NaCuS2 (C2/m)
functional: DFT-r2SCAN
bulk modulus: 38 GPa

Hf2B2N (P-6m2, #187)
functional: DFT-r2SCAN
bulk modulus: 262 GPa

BaB6O10 (P21, #4)
functional: DFT-r2SCAN
bulk modulus: 173 GPa

BiAlSiS4 (Ccce, #68)
functional: DFT-r2SCAN
bulk modulus: 18 GPa

Ti-Fe-Co-Al compound TiFe4CoAl2 (R3m, #160)
functional: DFT-r2SCAN
bulk modulus: 135 GPa

Li2Y2MgHfZr3N8 (P1, #1)
functional: DFT-r2SCAN
bulk modulus: 143 GPa

magnesium nickel fluoride (MgNiF6) (R-3, #148)
functional: DFT-r2SCAN
bulk modulus: 45 GPa

titanium tin oxide (TiSn5O3) (P21, #4)
functional: DFT-r2SCAN
bulk modulus: 46 GPa

Fe2Co (P4/mmm)
functional: DFT-r2SCAN
bulk modulus: 196 GPa

ScBeAsS (P3m1, #156)
functional: r2SCAN+rVV10
bulk modulus: 89 GPa

Cr-Co-Ga compound CrCoGa2 (P21/c, #14)
functional: DFT-r2SCAN
bulk modulus: 115 GPa

NaGeN (P63mc, #186)
functional: DFT-r2SCAN
bulk modulus: 78 GPa

Ga2AlP3 (P3m1)
functional: DFT-r2SCAN
bulk modulus: 89 GPa

ZrNb3 (Fm-3m)
functional: DFT-r2SCAN
bulk modulus: 147 GPa

Y4BiSe3 (Pm-3m)
functional: r2SCAN+rVV10
bulk modulus: 77 GPa

Mn2Fe3Ni3 (Pmm2)
functional: DFT-r2SCAN
bulk modulus: 161 GPa

Cs4Mg3Cl10 (Cmce)
functional: DFT-r2SCAN
bulk modulus: 19 GPa

zinc platinum oxide (Zn2Pt3O8) (P4332, #212)
functional: DFT-r2SCAN
bulk modulus: 143 GPa

Ru-Rh compound Ru3Rh (R-3m, #166)
functional: DFT-r2SCAN
bulk modulus: 321 GPa

W7Se6S8 (P-62c, #190)
functional: r2SCAN+rVV10
bulk modulus: 51 GPa

gallium iridium selenide (GaIrSe3) (R3m, #160)
functional: r2SCAN+D4
bulk modulus: 48 GPa

Al4SnGeSb4 (R3m, #160)
functional: r2SCAN+rVV10
bulk modulus: 57 GPa

rhenium manganese aluminum silicide (ReMn3Al5Si3) (P4mm, #99)
functional: DFT-r2SCAN
bulk modulus: 164 GPa

potassium aluminum oxide (K5AlO4) (P21/c, #14)
functional: DFT-r2SCAN
bulk modulus: 33 GPa

Be2SiP2Se (I-4m2, #119)
functional: DFT-r2SCAN
bulk modulus: 94 GPa

CaC (Immm)
functional: DFT-r2SCAN
bulk modulus: 66 GPa

magnesium zinc carbide (Mg6ZnC3) (Ia-3, #206)
functional: DFT-r2SCAN
bulk modulus: 69 GPa

Ge7Si (P-43m, #215)
functional: DFT-r2SCAN
bulk modulus: 75 GPa

gallium aluminum telluride (GaAl7Te12) (Pm, #6)
functional: r2SCAN+rVV10
bulk modulus: 29 GPa

Mg2Hf6CN7 (Fm-3m)
functional: DFT-r2SCAN
bulk modulus: 254 GPa

Hf(SeO3)2 (P-3)
functional: r2SCAN+rVV10
bulk modulus: 27 GPa

Co5CdIn10 (Pm)
functional: DFT-r2SCAN
bulk modulus: 76 GPa